Calculated properties

[GGA-PBEsol] Na2In2S3Te (space group C2): mean distance from the In site to its 3 nearest neighbours = 2.470 Å